Calculated properties

crystal	theory	remark	adsorption energy referenced to the isolated gas-phase atom (negative if bound) [eV]
single Mo adatom on I-covered Cu(100) (θ_I = 0.25 ML)	r2SCAN+rVV10	this method missed its lab check on metal adatoms; the added element's arrangement is assumed	-3.048
single Pd adatom on a 1-ML pseudomorphic Pd film on Ru(0001)	r2SCAN+rVV10	this method missed its lab check on metal adatoms; the added element's arrangement is assumed	-3.124